Relaxed structures from a DFT study of these cases:
- P on C's site with added H near the interface of SiO2 on 4H-SiC(11-20)
- P on C's site near the interface of SiO2 on 4H-SiC(11-20)

They can include metastable forms and reference structures, such as a clean host or a free molecule. Learned potentials proposed many of the starting structures, and made any amorphous part.

A periodic cell (C79H5O57PSi106, charge +1, net moment 1 μB), relaxed in r2SCAN:
248
Lattice="10.6618 0 0 0 10.0772 0 0.455 0.5969 26.1351" pbc="T T T"
C 8.112 2.128 0.51
Si 2.818 0.176 0.605
C 2.836 2.095 0.573
C 4.567 7.096 0.635
C 6.431 9.536 0.622
Si 8.132 0.229 0.707
Si 4.583 5.204 0.692
C 10.067 7.237 0.731
Si 6.359 7.64 0.651
C 1.102 9.53 0.743
Si 1.033 2.652 0.761
Si 6.341 2.743 0.753
C 0.949 4.548 0.762
C 6.351 4.614 0.798
Si 9.937 5.369 0.764
Si 1.192 7.685 0.87
Si 9.037 2.747 2.119
Si 0.144 0.19 2.208
Si 5.466 0.167 2.156
C 5.478 2.055 2.246
Si 3.714 2.687 2.167
C 3.703 4.57 2.22
C 7.289 7.125 2.209
Si 3.737 7.73 2.227
Si 9.065 7.788 2.219
C 3.693 9.634 2.178
C 9.033 9.675 2.218
C 0.136 2.074 2.255
C 9.044 4.638 2.25
Si 1.93 5.181 2.269
Si 7.266 5.241 2.288
C 2.002 7.05 2.355
Si 2.821 0.186 3.726
Si 8.149 0.214 3.743
C 2.814 2.078 3.725
C 8.154 2.106 3.708
Si 6.4 7.75 3.748
C 1.049 9.627 3.749
C 6.379 9.634 3.716
Si 1.033 2.699 3.779
Si 6.372 2.701 3.766
C 1.038 4.58 3.803
C 6.37 4.59 3.798
Si 4.599 5.218 3.759
Si 9.931 5.231 3.786
C 4.633 7.117 3.754
C 9.936 7.132 3.769
Si 1.056 7.738 3.804
Si 0.158 0.187 5.289
Si 5.489 0.186 5.267
C 0.152 2.078 5.315
C 5.488 2.079 5.304
Si 3.709 2.703 5.271
Si 9.041 2.712 5.274
C 3.711 4.592 5.302
C 9.042 4.598 5.317
Si 1.937 5.222 5.319
Si 7.266 5.226 5.316
C 1.945 7.117 5.332
C 7.277 7.122 5.297
Si 3.722 7.743 5.281
Si 9.047 7.752 5.296
C 3.714 9.631 5.269
C 9.039 9.643 5.286
Si 2.827 0.188 6.804
Si 8.156 0.192 6.82
C 2.824 2.083 6.818
C 8.154 2.086 6.826
Si 1.045 2.706 6.845
Si 6.378 2.706 6.836
Si 4.606 5.225 6.834
Si 9.936 5.228 6.842
C 4.612 7.119 6.818
C 9.938 7.124 6.838
Si 1.053 7.747 6.848
Si 6.385 7.747 6.823
C 1.049 9.635 6.834
C 6.381 9.634 6.817
C 1.049 4.594 6.859
C 6.38 4.595 6.855
Si 3.722 7.745 8.337
C 3.72 9.633 8.341
Si 0.159 0.192 8.368
C 0.157 2.085 8.395
C 5.492 2.084 8.385
Si 3.714 2.711 8.351
Si 9.044 2.709 8.367
C 3.72 4.597 8.382
C 9.048 4.596 8.382
Si 1.943 5.226 8.387
Si 7.274 5.227 8.38
C 1.947 7.123 8.388
C 7.272 7.122 8.371
Si 9.047 7.748 8.363
C 9.046 9.637 8.364
Si 5.495 10.266 8.354
C 2.818 2.087 9.88
C 8.16 2.084 9.919
Si 1.046 2.711 9.933
Si 6.384 2.706 9.921
C 1.058 4.596 9.935
C 6.39 4.598 9.933
Si 4.612 5.219 9.919
Si 9.945 5.226 9.906
C 4.617 7.117 9.88
C 9.944 7.119 9.895
Si 1.041 7.749 9.908
Si 6.396 7.748 9.902
C 1.052 9.641 9.912
C 6.392 9.634 9.904
Si 2.819 10.284 9.853
Si 8.171 10.266 9.899
Si 3.635 7.809 11.296
Si 3.701 2.678 11.416
Si 9.055 2.711 11.449
C 7.328 7.123 11.437
Si 9.107 7.749 11.436
C 9.074 9.636 11.434
C 3.709 9.665 11.376
Si 5.496 10.27 11.423
C 5.49 2.08 11.476
C 10.822 2.092 11.51
C 3.721 4.559 11.457
C 9.068 4.596 11.454
Si 1.953 5.222 11.47
Si 7.29 5.223 11.457
C 1.919 7.121 11.453
Si 10.844 10.268 11.464
C 2.782 2.039 12.91
Si 2.815 10.244 12.934
C 8.155 2.068 12.994
Si 6.4 2.695 13.016
C 1.117 4.628 13.05
C 6.419 4.572 13.026
Si 9.986 5.235 12.97
C 9.99 7.118 12.988
Si 6.569 7.82 12.973
C 1.06 9.622 13.015
C 6.443 9.678 12.97
Si 8.206 10.264 12.967
Si 1.063 2.732 13.065
Si 4.594 5.002 13.053
Si 1.113 7.747 13.057
P 4.523 7.182 13.167
C 3.866 9.622 14.306
Si 3.592 2.534 14.464
Si 9.035 2.726 14.457
C 9.072 4.607 14.493
Si 7.329 5.287 14.5
C 7.359 7.166 14.525
Si 9.112 7.705 14.518
C 9.073 9.56 14.462
Si 10.792 10.21 14.545
Si 5.514 10.287 14.456
C 10.781 2.031 14.611
C 5.421 2.073 14.556
C 3.727 4.422 14.637
Si 2.012 5.312 14.618
C 1.968 7.194 14.675
Si 3.575 8.071 15.193
H 8.594 9.948 15.368
H 2.942 1.946 15.655
O 0.987 4.963 15.834
O 9.784 6.913 15.835
O 5.58 2.701 15.872
O 6.424 5.078 15.864
Si 10.058 5.283 15.939
O 4.868 7.3 15.94
O 0.609 9.484 15.93
O 6.277 9.503 15.879
O 8.496 2.314 15.973
O 0.382 2.402 16.029
Si 5.006 4.269 16.017
Si 6.425 7.648 16.029
Si 1.414 8.107 16.272
O 2.917 8.647 16.601
H 6.045 9.919 16.731
Si 9.724 2.773 16.974
O 9.616 4.398 17.235
O 4.343 4.577 17.436
O 7.14 7.465 17.452
O 0.998 7.292 17.612
O 9.711 2.031 18.373
Si 4.45 4.29 19.023
Si 7.104 8.091 18.978
O 5.651 8.834 18.961
Si 1.429 7.702 19.125
O 8.431 9.016 19.077
O 3.017 7.997 19.234
O 3.945 2.803 19.314
O 6.007 4.409 19.418
O 0.473 8.965 19.466
O 3.71 10.398 19.56
O 3.562 5.343 19.838
Si 4.228 8.908 19.774
Si 9.284 2.158 19.933
O 7.729 2.539 20.039
O 1.19 6.464 20.142
Si 9.686 9.28 20.104
Si 3.268 1.684 20.241
O 7.169 7.094 20.221
O 1.67 1.908 20.27
O 9.569 0.725 20.584
Si 6.821 3.721 20.641
O 10.168 3.223 20.753
Si 2.378 5.658 20.902
Si 0.974 2.9 21.345
O 7.718 4.85 21.346
O 4.528 8.536 21.316
O 9.591 8.398 21.43
O 1.781 4.288 21.477
O 5.78 3.198 21.73
Si 7.158 6.323 21.655
O 3.704 1.706 21.792
O 3.01 6.523 22.116
O 5.635 6.316 22.198
Si 4.387 7.33 22.392
Si 4.973 2.17 22.66
O 0.984 2.216 22.821
O 8.085 6.95 22.816
Si 8.933 8.324 22.891
O 5.879 0.896 22.993
O 7.933 9.539 23.195
Si 7.166 0.667 23.942
O 8.06 2.025 23.915
O 4.425 7.943 23.879
O 4.523 2.895 24.017
O 10.043 3.757 24.035
O 10.13 8.274 23.979
Si 0.853 3.102 24.171
O 2.216 3.998 24.331
O 7.6 4.565 24.425
Si 8.643 3.3 24.731
Si 3.64 3.671 25.107
Si 3.977 8.374 25.361
Si 10.316 8.995 25.407
O 6.466 10.506 25.407
O 4.324 5.102 25.509
Si 7.787 5.805 25.487
O 7.472 7.433 25.46
O 0.985 9.966 25.515
O 3.881 10.011 25.463
O 9.164 10.131 25.521
O 0.754 2.451 25.653
H 6.019 2.906 25.727
O 9.397 5.661 25.66
O 2.492 7.756 25.686
H 1.931 5.538 26.025

A periodic cell (C79H5O57PSi106, charge +1, net moment 1 μB), relaxed in r2SCAN:
248
Lattice="10.6618 0 0 0 10.0772 0 0.455 0.5969 26.1351" pbc="T T T"
C 8.11 2.126 0.509
Si 2.817 0.171 0.603
C 2.835 2.091 0.572
C 4.565 7.092 0.636
C 6.429 9.534 0.621
Si 8.131 0.227 0.705
Si 4.582 5.201 0.693
C 10.064 7.234 0.727
Si 6.357 7.638 0.651
C 1.098 9.527 0.738
Si 1.033 2.65 0.763
Si 6.339 2.741 0.754
C 0.948 4.545 0.763
C 6.349 4.612 0.799
Si 9.935 5.366 0.764
Si 1.189 7.683 0.868
Si 9.036 2.745 2.119
Si 0.143 0.188 2.207
Si 5.464 0.166 2.155
C 5.477 2.054 2.247
Si 3.714 2.685 2.167
C 3.702 4.569 2.221
C 7.287 7.124 2.209
Si 3.736 7.729 2.227
Si 9.064 7.787 2.217
C 3.691 9.633 2.176
C 9.032 9.674 2.216
C 0.135 2.072 2.256
C 9.043 4.636 2.251
Si 1.929 5.18 2.269
Si 7.265 5.24 2.29
C 2 7.049 2.354
Si 2.82 0.185 3.725
Si 8.148 0.213 3.743
C 2.814 2.078 3.726
C 8.153 2.106 3.708
Si 6.399 7.75 3.748
C 1.048 9.627 3.748
C 6.378 9.633 3.716
Si 1.032 2.699 3.78
Si 6.372 2.7 3.766
C 1.037 4.58 3.804
C 6.369 4.59 3.801
Si 4.598 5.217 3.761
Si 9.93 5.23 3.786
C 4.632 7.117 3.754
C 9.936 7.132 3.768
Si 1.056 7.737 3.803
Si 0.158 0.187 5.289
Si 5.489 0.186 5.267
C 0.153 2.078 5.316
C 5.488 2.079 5.305
Si 3.709 2.703 5.272
Si 9.041 2.712 5.274
C 3.712 4.593 5.304
C 9.042 4.599 5.318
Si 1.937 5.223 5.32
Si 7.267 5.227 5.319
C 1.945 7.118 5.332
C 7.277 7.123 5.297
Si 3.722 7.743 5.281
Si 9.047 7.753 5.296
C 3.714 9.632 5.269
C 9.039 9.644 5.285
Si 2.828 0.189 6.804
Si 8.157 0.193 6.82
C 2.825 2.084 6.82
C 8.155 2.087 6.827
Si 1.046 2.707 6.846
Si 6.379 2.707 6.838
Si 4.607 5.227 6.836
Si 9.937 5.229 6.844
C 4.612 7.12 6.818
C 9.939 7.126 6.838
Si 1.054 7.749 6.848
Si 6.385 7.748 6.824
C 1.05 9.637 6.834
C 6.382 9.636 6.817
C 1.05 4.595 6.862
C 6.381 4.596 6.861
Si 3.723 7.747 8.337
C 3.721 9.636 8.341
Si 0.16 0.194 8.369
Si 5.497 0.19 8.354
C 0.158 2.087 8.397
C 5.494 2.087 8.386
Si 3.715 2.713 8.353
Si 9.046 2.71 8.368
C 3.723 4.6 8.386
C 9.05 4.598 8.385
Si 1.944 5.228 8.389
Si 7.276 5.23 8.386
C 1.948 7.125 8.388
C 7.274 7.124 8.373
Si 9.048 7.751 8.363
C 9.047 9.639 8.363
C 2.82 2.091 9.882
C 8.161 2.087 9.921
Si 1.048 2.713 9.935
Si 6.385 2.707 9.923
C 1.06 4.599 9.939
C 6.392 4.601 9.947
Si 4.614 5.224 9.923
Si 9.947 5.23 9.908
C 4.619 7.12 9.878
C 9.946 7.122 9.896
Si 1.043 7.753 9.908
Si 6.398 7.752 9.904
C 1.054 9.644 9.912
C 6.393 9.638 9.902
Si 2.822 10.287 9.855
Si 8.173 10.268 9.9
Si 3.639 7.814 11.294
Si 3.705 2.681 11.416
C 7.33 7.126 11.441
Si 9.109 7.755 11.436
C 9.077 9.64 11.434
C 3.712 9.67 11.375
Si 5.502 10.271 11.429
C 5.492 2.087 11.474
C 10.824 2.097 11.512
Si 9.056 2.712 11.451
C 3.726 4.562 11.464
C 9.07 4.599 11.46
Si 1.958 5.229 11.471
Si 7.295 5.23 11.47
C 1.921 7.126 11.453
Si 10.847 10.271 11.466
C 2.782 2.041 12.907
Si 2.827 10.242 12.941
C 8.156 2.072 12.995
Si 6.395 2.681 13.021
Si 9.997 5.245 12.965
C 9.994 7.124 12.989
Si 6.572 7.837 12.975
C 1.065 9.628 13.016
C 6.438 9.692 12.962
Si 8.2 10.263 12.966
Si 1.065 2.733 13.066
C 1.123 4.632 13.053
C 6.417 4.57 13.074
Si 4.596 5.019 13.057
Si 1.118 7.755 13.058
P 4.527 7.193 13.163
C 3.877 9.633 14.311
C 5.419 2.065 14.547
Si 3.598 2.516 14.455
Si 9.038 2.726 14.455
C 9.088 4.614 14.495
Si 7.38 5.327 14.474
C 7.351 7.175 14.544
Si 9.108 7.716 14.518
C 9.075 9.567 14.462
Si 10.795 10.211 14.547
Si 5.556 10.261 14.535
C 10.783 2.035 14.612
C 3.724 4.429 14.637
Si 2.01 5.327 14.616
C 1.974 7.201 14.675
Si 3.589 8.083 15.203
H 8.579 9.95 15.362
H 2.951 1.965 15.666
O 5.628 2.756 15.826
O 1 4.965 15.842
O 9.784 6.918 15.835
O 6.302 9.524 15.824
Si 10.076 5.296 15.94
O 4.895 7.295 15.907
O 0.619 9.485 15.931
O 8.497 2.336 15.972
O 0.384 2.415 16.029
Si 4.928 4.234 16.029
O 6.493 5.027 15.993
Si 6.4 7.899 15.996
Si 1.422 8.107 16.275
O 2.924 8.631 16.617
H 6.737 5.594 16.763
Si 9.725 2.783 16.971
O 9.605 4.415 17.229
O 7.074 7.396 17.411
O 4.34 4.591 17.456
O 0.992 7.278 17.605
O 9.72 2.05 18.373
Si 7.076 8.057 18.944
O 5.624 8.767 18.992
O 8.413 8.971 19.035
Si 4.432 4.28 19.052
Si 1.408 7.684 19.123
O 2.991 7.981 19.247
O 3.921 2.796 19.315
O 6 4.403 19.408
O 0.446 8.944 19.454
O 3.696 10.385 19.553
Si 4.206 8.893 19.778
Si 9.27 2.144 19.927
O 3.549 5.336 19.857
O 7.718 2.538 20.024
O 1.168 6.445 20.14
Si 9.651 9.252 20.076
Si 3.251 1.663 20.241
O 7.19 7.043 20.179
O 1.654 1.892 20.274
O 9.527 0.698 20.552
Si 6.811 3.71 20.64
O 10.149 3.193 20.775
Si 2.354 5.65 20.915
O 4.476 8.55 21.335
Si 0.961 2.881 21.354
O 7.701 4.834 21.358
O 9.563 8.387 21.415
O 1.762 4.274 21.48
Si 7.146 6.318 21.635
O 5.752 3.186 21.708
O 3.689 1.691 21.792
O 2.988 6.512 22.128
O 5.615 6.322 22.159
Si 4.366 7.327 22.391
Si 4.958 2.162 22.656
O 0.982 2.201 22.831
O 8.059 6.951 22.805
Si 8.917 8.32 22.882
O 5.873 0.896 22.992
O 7.925 9.54 23.193
Si 7.16 0.667 23.941
O 8.054 2.025 23.913
O 4.426 7.922 23.885
O 4.517 2.896 24.01
O 10.041 3.752 24.034
O 10.116 8.271 23.97
Si 0.85 3.095 24.175
O 2.212 3.994 24.333
O 7.598 4.564 24.425
Si 8.639 3.297 24.731
Si 3.638 3.668 25.107
Si 3.975 8.367 25.362
Si 10.311 8.99 25.399
O 6.462 10.505 25.407
O 4.323 5.098 25.509
Si 7.785 5.803 25.489
O 7.472 7.431 25.461
O 0.982 9.961 25.51
O 3.879 10.005 25.46
O 9.161 10.129 25.518
O 0.75 2.448 25.658
H 6.016 2.905 25.728
O 9.395 5.657 25.66
O 2.49 7.751 25.686
H 1.93 5.536 26.026

A periodic cell (C79H5O57PSi106), relaxed in r2SCAN:
248
Lattice="10.6618 0 0 0 10.0772 0 0.455 0.5969 26.1351" pbc="T T T"
C 8.107 2.122 0.51
Si 2.817 0.167 0.605
C 2.833 2.087 0.57
C 4.564 7.088 0.638
C 6.428 9.53 0.627
Si 8.129 0.223 0.712
Si 4.581 5.197 0.696
C 10.065 7.23 0.732
Si 6.356 7.634 0.654
C 1.099 9.522 0.742
Si 1.029 2.643 0.759
Si 6.337 2.737 0.756
C 0.946 4.54 0.762
C 6.348 4.609 0.799
Si 9.934 5.361 0.767
Si 1.19 7.678 0.872
Si 9.034 2.739 2.122
Si 0.142 0.182 2.21
Si 5.464 0.159 2.162
C 5.475 2.048 2.245
Si 3.711 2.679 2.169
C 3.7 4.562 2.22
C 7.287 7.118 2.209
Si 3.736 7.722 2.232
Si 9.063 7.781 2.223
C 3.691 9.626 2.176
C 9.031 9.668 2.219
C 0.133 2.066 2.252
C 9.042 4.63 2.25
Si 1.928 5.172 2.271
Si 7.264 5.234 2.292
C 2.001 7.042 2.354
Si 2.82 0.177 3.729
Si 8.148 0.205 3.747
C 2.812 2.07 3.723
C 8.151 2.098 3.706
C 1.047 9.618 3.746
C 6.377 9.626 3.716
Si 1.031 2.69 3.781
Si 6.37 2.692 3.769
C 1.036 4.572 3.801
C 6.368 4.582 3.797
Si 4.597 5.209 3.763
Si 9.929 5.222 3.789
C 4.632 7.109 3.755
C 9.935 7.124 3.767
Si 1.056 7.729 3.806
Si 6.399 7.742 3.752
Si 0.157 0.178 5.292
Si 5.488 0.177 5.272
C 0.151 2.068 5.312
C 5.486 2.07 5.302
Si 3.708 2.694 5.275
Si 9.04 2.703 5.277
C 3.711 4.584 5.3
C 9.041 4.589 5.314
Si 1.936 5.213 5.322
Si 7.265 5.217 5.32
C 1.945 7.108 5.329
C 7.276 7.113 5.295
Si 3.722 7.734 5.289
Si 9.047 7.743 5.3
C 3.712 9.623 5.266
C 9.038 9.634 5.284
Si 2.828 0.178 6.809
Si 8.156 0.182 6.825
C 2.823 2.074 6.816
C 8.153 2.076 6.823
Si 1.045 2.696 6.848
Si 6.377 2.696 6.842
Si 4.606 5.216 6.838
Si 9.936 5.218 6.845
C 4.612 7.109 6.821
C 9.939 7.115 6.833
Si 6.384 7.738 6.829
C 1.049 9.626 6.829
C 6.38 9.625 6.814
C 1.05 4.584 6.855
C 6.38 4.585 6.852
Si 1.054 7.738 6.851
C 3.72 9.624 8.337
C 0.157 2.075 8.39
C 5.492 2.074 8.382
Si 3.714 2.7 8.358
Si 9.044 2.698 8.371
C 3.722 4.588 8.378
C 9.049 4.585 8.376
Si 1.945 5.215 8.389
Si 7.274 5.217 8.384
C 1.948 7.112 8.381
C 7.271 7.112 8.368
Si 3.723 7.737 8.351
Si 9.047 7.739 8.364
C 9.046 9.627 8.36
Si 0.16 10.258 8.372
Si 5.495 10.256 8.36
C 2.821 2.074 9.877
C 8.16 2.073 9.914
Si 1.05 2.697 9.937
Si 6.382 2.694 9.931
C 1.061 4.585 9.927
C 6.393 4.587 9.927
Si 4.615 5.211 9.924
Si 9.948 5.214 9.906
C 4.616 7.108 9.894
C 9.946 7.108 9.885
Si 1.045 7.74 9.905
Si 6.394 7.742 9.908
C 1.054 9.63 9.904
C 6.39 9.626 9.897
Si 2.826 10.269 9.866
Si 8.169 10.255 9.905
Si 3.64 7.808 11.327
Si 3.704 2.666 11.423
C 3.728 4.546 11.447
C 9.071 4.582 11.443
C 1.923 7.108 11.439
C 7.324 7.112 11.429
Si 9.099 7.742 11.425
C 9.077 9.626 11.428
C 3.708 9.657 11.378
Si 5.498 10.255 11.44
C 5.494 2.071 11.476
C 10.824 2.081 11.502
Si 9.057 2.695 11.451
Si 1.961 5.21 11.465
Si 7.293 5.213 11.459
Si 10.849 10.257 11.466
C 2.783 2.038 12.899
C 8.165 2.052 12.991
Si 6.402 2.677 13.035
C 1.117 4.613 13.034
C 6.438 4.557 13.016
Si 4.614 4.978 13.044
Si 9.989 5.222 12.957
C 9.983 7.103 12.958
Si 1.094 7.743 13.024
Si 6.578 7.832 12.973
C 1.068 9.612 12.997
C 6.437 9.678 12.963
Si 2.847 10.238 12.982
Si 8.198 10.245 12.975
Si 1.076 2.715 13.061
P 4.547 7.142 13.203
C 3.795 9.746 14.4
Si 3.596 2.486 14.477
Si 9.045 2.709 14.45
C 9.084 4.595 14.481
Si 7.332 5.282 14.503
C 7.37 7.156 14.521
Si 9.121 7.694 14.492
C 9.101 9.546 14.464
Si 5.481 10.248 14.526
Si 10.829 10.184 14.546
C 10.792 2.01 14.611
C 5.426 2.057 14.553
C 3.739 4.412 14.615
Si 2.031 5.293 14.586
C 1.937 7.177 14.616
Si 3.526 8.13 15.047
H 8.6 9.925 15.363
H 2.887 2.059 15.691
O 1.01 4.956 15.818
O 6.44 5.019 15.849
O 9.816 6.902 15.805
O 6.304 9.499 15.781
O 5.551 2.672 15.892
Si 10.077 5.268 15.914
O 0.685 9.446 15.922
O 8.502 2.317 15.969
O 0.389 2.391 16.03
Si 5.015 4.239 15.992
O 4.944 7.313 16.046
Si 6.549 7.904 15.992
Si 1.402 8.012 16.248
O 2.951 8.38 16.614
H 4.53 7.401 16.93
Si 9.729 2.771 16.961
O 9.639 4.398 17.225
O 4.357 4.619 17.415
O 7.206 7.549 17.427
O 0.936 7.266 17.624
O 9.717 2.042 18.374
Si 4.437 4.322 18.997
Si 7.088 8.121 18.957
O 5.563 8.686 18.977
Si 1.352 7.707 19.125
O 8.342 9.133 19.141
O 3.912 2.848 19.313
O 2.929 8.046 19.269
O 5.984 4.434 19.433
O 0.392 8.97 19.446
O 3.747 10.429 19.545
O 3.54 5.393 19.793
Si 4.176 8.916 19.79
Si 9.287 2.19 19.924
O 7.73 2.566 20.033
Si 9.635 9.332 20.12
Si 3.267 1.701 20.224
O 1.15 6.474 20.164
O 7.24 7.092 20.181
O 1.665 1.896 20.265
O 9.582 0.777 20.617
Si 6.811 3.735 20.637
O 10.177 3.261 20.738
Si 2.368 5.673 20.881
Si 0.977 2.908 21.327
O 4.45 8.589 21.349
O 7.708 4.857 21.352
O 9.576 8.442 21.445
O 1.809 4.283 21.452
Si 7.167 6.345 21.617
O 5.784 3.198 21.734
O 3.698 1.72 21.78
O 5.633 6.364 22.137
O 3.007 6.515 22.11
Si 4.37 7.345 22.384
Si 4.964 2.175 22.653
O 0.98 2.231 22.809
O 8.078 6.955 22.805
Si 8.918 8.331 22.898
O 5.862 0.898 23
O 7.909 9.534 23.218
Si 7.148 0.67 23.95
O 8.05 2.023 23.918
O 4.426 7.917 23.888
O 4.513 2.897 24.012
O 10.036 3.753 24.037
O 10.116 8.269 23.985
Si 0.848 3.104 24.165
O 2.21 4.002 24.331
O 7.596 4.562 24.427
Si 8.636 3.295 24.735
Si 3.634 3.669 25.107
Si 3.974 8.362 25.364
Si 10.311 8.989 25.411
O 6.456 10.511 25.417
O 4.321 5.098 25.51
Si 7.783 5.8 25.49
O 7.468 7.428 25.461
O 0.983 9.957 25.513
O 3.876 9.999 25.461
O 9.162 10.127 25.526
O 0.754 2.446 25.645
H 6.015 2.907 25.727
O 9.393 5.658 25.661
O 2.488 7.747 25.687
H 1.927 5.532 26.025

A periodic cell (C79H5O57PSi106), relaxed in r2SCAN:
248
Lattice="10.6618 0 0 0 10.0772 0 0.455 0.5969 26.1351" pbc="T T T"
C 8.109 2.122 0.509
Si 2.817 0.166 0.603
C 2.835 2.087 0.571
C 4.565 7.088 0.633
C 6.429 9.531 0.624
Si 8.131 0.223 0.707
Si 4.582 5.197 0.694
C 10.064 7.231 0.726
Si 6.358 7.635 0.652
C 1.098 9.522 0.737
Si 1.032 2.646 0.763
Si 6.339 2.738 0.756
C 0.949 4.542 0.763
C 6.35 4.609 0.799
Si 9.935 5.362 0.766
Si 1.189 7.679 0.869
Si 9.036 2.742 2.123
Si 0.144 0.184 2.209
Si 5.465 0.162 2.159
C 5.477 2.051 2.245
Si 3.713 2.681 2.17
C 3.702 4.565 2.22
C 7.288 7.12 2.208
Si 3.737 7.725 2.228
Si 9.065 7.783 2.22
C 3.692 9.629 2.175
C 9.033 9.671 2.216
C 0.136 2.068 2.255
C 9.044 4.633 2.251
Si 1.93 5.176 2.271
Si 7.266 5.237 2.292
C 2.001 7.046 2.352
Si 2.822 0.181 3.728
Si 8.15 0.209 3.746
C 2.815 2.074 3.725
C 8.154 2.102 3.707
C 1.049 9.623 3.746
C 6.379 9.63 3.715
Si 1.033 2.695 3.783
Si 6.372 2.697 3.77
C 1.039 4.576 3.803
C 6.371 4.587 3.799
Si 4.599 5.214 3.763
Si 9.931 5.227 3.789
C 4.633 7.113 3.751
C 9.937 7.128 3.766
Si 1.058 7.734 3.806
Si 6.401 7.746 3.751
Si 0.16 0.184 5.293
Si 5.491 0.183 5.272
C 0.154 2.075 5.314
C 5.49 2.076 5.303
Si 3.711 2.7 5.276
Si 9.043 2.709 5.279
C 3.714 4.59 5.301
C 9.044 4.596 5.316
Si 1.939 5.219 5.324
Si 7.268 5.224 5.323
C 1.947 7.115 5.329
C 7.279 7.12 5.294
Si 3.724 7.74 5.285
Si 9.05 7.749 5.3
C 3.715 9.629 5.266
C 9.041 9.641 5.284
Si 2.831 0.186 6.81
Si 8.159 0.19 6.826
C 2.827 2.082 6.817
C 8.157 2.084 6.825
Si 6.38 2.704 6.843
Si 4.609 5.224 6.84
Si 9.939 5.226 6.848
C 4.615 7.117 6.814
C 9.942 7.123 6.835
Si 6.388 7.745 6.828
C 1.052 9.634 6.831
C 6.384 9.633 6.815
Si 1.048 2.704 6.851
C 1.053 4.592 6.859
C 6.383 4.593 6.858
Si 1.057 7.745 6.853
Si 3.728 7.746 8.343
C 3.723 9.634 8.338
C 0.161 2.084 8.395
C 5.497 2.084 8.383
Si 3.717 2.709 8.36
Si 9.049 2.707 8.374
C 3.726 4.596 8.381
C 9.053 4.595 8.382
Si 1.949 5.226 8.393
Si 7.278 5.228 8.391
C 1.951 7.122 8.384
C 7.277 7.122 8.369
Si 9.051 7.749 8.367
C 9.05 9.636 8.361
Si 0.165 10.267 8.376
Si 5.499 10.264 8.362
C 2.824 2.084 9.88
C 8.165 2.084 9.918
Si 1.054 2.709 9.941
Si 6.387 2.704 9.93
C 1.065 4.596 9.934
C 6.397 4.598 9.943
Si 4.618 5.224 9.927
Si 9.953 5.228 9.911
C 4.621 7.118 9.873
C 9.95 7.12 9.891
Si 1.05 7.751 9.914
Si 6.399 7.751 9.908
C 1.058 9.641 9.909
C 6.395 9.636 9.901
Si 2.83 10.279 9.871
Si 8.175 10.264 9.907
Si 3.652 7.814 11.312
Si 3.706 2.677 11.425
C 1.927 7.124 11.448
C 7.334 7.127 11.435
Si 9.11 7.756 11.436
C 9.084 9.64 11.431
C 3.71 9.668 11.38
Si 5.499 10.264 11.443
C 5.497 2.084 11.47
C 10.83 2.096 11.509
Si 9.063 2.707 11.454
C 3.731 4.555 11.451
C 9.076 4.597 11.454
Si 1.967 5.228 11.472
Si 7.3 5.232 11.472
Si 10.858 10.268 11.475
C 2.786 2.046 12.905
C 8.165 2.067 12.991
Si 6.401 2.681 13.022
C 1.129 4.634 13.048
Si 4.612 5.023 13.039
Si 10.006 5.245 12.961
C 9.997 7.123 12.979
Si 6.557 7.84 12.971
C 1.075 9.628 13.012
C 6.438 9.692 12.967
Si 2.86 10.236 13.003
Si 8.195 10.255 12.971
Si 1.081 2.733 13.067
C 6.434 4.567 13.062
Si 1.124 7.761 13.059
P 4.523 7.175 13.175
Si 9.046 2.72 14.45
C 3.81 9.753 14.419
C 5.433 2.08 14.536
Si 3.6 2.482 14.473
C 9.094 4.611 14.489
Si 7.385 5.332 14.465
C 7.357 7.179 14.534
Si 9.111 7.718 14.507
C 9.089 9.567 14.46
Si 5.489 10.268 14.539
C 10.792 2.03 14.612
C 3.737 4.434 14.613
Si 2.035 5.34 14.607
Si 10.816 10.2 14.55
C 1.972 7.213 14.668
Si 3.585 8.162 15.201
H 8.583 9.944 15.357
H 2.929 2.092 15.724
O 5.652 2.776 15.818
O 1.013 4.968 15.829
O 9.784 6.914 15.824
O 6.323 9.549 15.806
Si 10.089 5.295 15.925
O 4.898 7.341 15.901
O 0.622 9.469 15.94
O 8.504 2.339 15.972
O 0.392 2.413 16.031
Si 4.929 4.242 16
O 6.493 5.046 15.985
Si 6.4 7.93 15.971
Si 1.412 8.075 16.276
H 6.717 5.645 16.735
O 2.905 8.539 16.68
Si 9.734 2.788 16.961
O 9.623 4.42 17.225
O 4.345 4.593 17.441
O 7.074 7.417 17.398
O 0.938 7.261 17.617
O 9.724 2.062 18.373
Si 7.065 8.065 18.924
Si 4.424 4.279 19.027
O 5.606 8.761 18.997
O 8.395 8.991 19.041
Si 1.382 7.675 19.118
O 3.931 2.789 19.305
O 2.965 7.963 19.285
O 5.985 4.413 19.417
O 0.436 8.947 19.463
O 3.671 10.377 19.548
O 3.524 5.319 19.842
Si 4.186 8.886 19.772
Si 9.268 2.153 19.919
O 7.714 2.547 20.021
O 1.142 6.439 20.148
Si 9.639 9.263 20.071
Si 3.248 1.664 20.226
O 7.191 7.05 20.165
O 1.653 1.906 20.27
O 9.522 0.71 20.553
Si 6.804 3.716 20.635
O 10.142 3.198 20.78
Si 2.342 5.651 20.904
O 4.467 8.562 21.337
Si 0.956 2.887 21.352
O 7.696 4.84 21.352
O 9.552 8.401 21.416
O 1.754 4.28 21.494
Si 7.143 6.326 21.617
O 5.761 3.186 21.718
O 3.691 1.692 21.779
O 5.612 6.33 22.147
O 2.987 6.511 22.117
Si 4.36 7.332 22.381
Si 4.955 2.161 22.65
O 0.982 2.2 22.829
O 8.052 6.954 22.797
Si 8.909 8.322 22.879
O 5.865 0.893 22.996
O 7.916 9.538 23.201
Si 7.152 0.667 23.944
O 8.049 2.023 23.914
O 4.42 7.915 23.882
O 4.509 2.89 24.006
O 10.04 3.747 24.035
O 10.108 8.269 23.969
Si 0.849 3.093 24.173
O 2.209 3.993 24.334
O 7.599 4.562 24.425
Si 8.638 3.294 24.733
Si 3.636 3.664 25.107
Si 3.974 8.361 25.359
Si 10.309 8.986 25.399
O 6.459 10.506 25.41
O 4.324 5.093 25.508
Si 7.785 5.8 25.49
O 7.472 7.427 25.46
O 0.981 9.956 25.508
O 3.877 9.999 25.458
O 9.161 10.126 25.52
O 0.751 2.445 25.656
H 6.017 2.906 25.726
O 9.396 5.654 25.66
O 2.488 7.747 25.685
H 1.929 5.532 26.026
